First-principles data

Crystal	Case	Theory	Remark	Result
hcp Ru(10-10)/6.9 C atoms per nm²/hcp Ru(10-10) junction	listed from the bottom up, close-packed rows parallel	RPBE	the same calculation in r2SCAN missed its lab check; an idealized interface	work of separation W_sep at the weakest plane 4.21 J m⁻²
clean Ge(001)-2×1	band of the antisymmetric Si-H stretch of SiH3 bonded to Si (one mode per cell) at the reacting site after the step Si2H6(g) → Si2H5* + H* (at neighbouring atoms of two dimers in one row (bare Ge and bare Ge)), 2.6 nm² cell	rev-vdW-DF2	the product may have lower forms	vibrational frequency in the harmonic approximation 2146 cm-1
gas-phase dissociative electron attachment e⁻ + InH2(OMe) → InH(OMe) + H⁻	-	r2SCAN-D4//ωB97X-D3(BJ)	not checked against measurements	Eth (thermochemical, 0 K) 2.13 eV
bare α-Al2O3(0001)	C atom (in C3H9Si; bonded to 3 H and Si; one of 3 alike) of the adsorbed product of the step SiMe3(NMe2) → SiMe3* + NMe2*, coverage 0.73 per nm²	HSE06 ΔSCF on r2SCAN+rVV10 geometries	not checked against measurements; the product may have lower forms	C 1s core-level shift (CLS) from the C site with 3 H and one Si as nearest neighbors in an isolated DMATMS molecule -1.55 eV